Computed values

OH-terminated amorphous SiO$_2$ (4.1 OH nm⁻²), bis(ethylbenzene)molybdenum adsorbed on a full inhibitor layer of (dimethylamino)trimethylsilane (bound by SiMe3(NMe2) + H* → SiC3H9* + C2H7N; 2.8 per nm²), 1.45 nm² supercell
functional: r2SCAN+rVV10
remark: not checked against measurements; one patch of a glass that a learned potential made; the slab has a lower form
molecular E$_{ads}$, negative for exothermic adsorption: -0.72 eV